Computed values

compound	space group	system	theory	remark	result
Mn-Rh-Co-Zn compound MnRhCoZn	F-43m	(110) surface, 6.1 Å thick film	PET-OMat-S (machine-learned potential)	-	surface energy per unit area 1.8 J m-2
zirconium lead arsenide (Zr5Pb3As)	P63/mcm	Sn on the As site (Sn_As), on 1 of 4 sublattice sites	r2SCAN meta-GGA	-	unit-cell edge length a 8.805 Å; lattice constant c 6.017 Å; mean distance between the dopant and its 8 nearest neighbours 2.865 Å; ΔV/V (per-atom volumes) 0.807 %
Nb-Mn-Fe-Al compound NbMnFeAl	F-43m	(110) surface, 4.2 Å thick film	DFT (PBEsol)	-	surface energy per unit area 2.5 J m-2
Cu3SbTe4	I-42m	-	DFT-LDA	doubtful: it includes the strain energy of another functional's geometry	E_f 0.0 eV per atom
MgH6Cu3O6Cl2	P-3m1	neutral Cl interstitial, 36-atom cell, from the pure elements	PET-OMat-S (machine-learned potential)	-	energy of formation 0.1 eV
vanadium iridium carbide (V2IrC)	P63/mmc	neutral Ir-site vacancy (v_Ir), 32-atom supercell	r2SCAN meta-GGA	-	density of electronic states g(E) within roughly 0.4 eV on either side of the Fermi level 0.628 states/eV per atom
ordered Cd0.5Zn0.5S	Cm	Ga on the Cd site (Ga_Cd) (site 1 of 2), on 1 of 8 sublattice sites	HSE06 hybrid DFT	doubtful: it includes the strain energy of another functional's geometry	substitution energy 1.4 eV
HgZn4S4Se(100) slab	Imm2	7.8 Å thick film	mBEEF	-	IP 6.1 eV
RhSb	Pnma	(001) surface, 6.3 Å film	DFT (PBEsol)	-	electron work function 4.5 eV
calcium lead hafnium oxide (CaPbHf2O6)	Imm2	-	PBEsol0	-	theoretical largest spacing between adjacent energy levels near the Fermi level 5.157 eV; theoretical E_gap (HOMO-LUMO) 5.157 eV
Ti-Nb-V-Co compound Ti6NbVCo8	I4/mmm	-	DFT (PBEsol)	-	density of electronic states g(E) within roughly 0.4 eV on either side of the Fermi level 1.154 states/eV per atom; spin polarization ratio near the Fermi energy 12.65 %; maximum site-projected spin moment 1.166 Bohr magnetons; formation energy referenced to the P4/mmm phases of Ti3VCo4 and Ti3NbCo4 16.10 meV per atom
Ru-Zn compound RuZn3	-	(100) slab, about 7 Å thick, with silver in place of the outermost zinc	DFT (PBEsol)	-	theoretical band gap 0.0 eV